Compound  Space group  Functional  Computed direct band gap [eV]
BiTeF  P3m1  r2SCAN0  2.483